Simulation summary

a mean-field microkinetic model on optB88-vdW//rev-vdW-DF2 (worse than guessing on published processes) predicts that thermal ALD of Ir on Ir(111) from Ir(CH2CHCHCH2)Cp, then HI, then H2 (doses: 10 Pa for 2 s then 100 Pa for 10 s then 100 Pa for 10 s, with 5 s purges) (remark: this model missed its lab check; the model has no sink for the precursor's carbon, so any that stays limits growth; no growth of Ir, with solid C favoured; that may be false, as this functional puts deposition too far uphill) has a net Ir growth per cycle (200 °C) of 0.00 atoms/nm² and a net Ir growth per cycle (300 °C) of 0.052 atoms/nm².